Computed values

[r²SCAN] rhombohedral Ti₂Pd₂Sn in No. 166: states at the Fermi level = 0.47 per eV per atom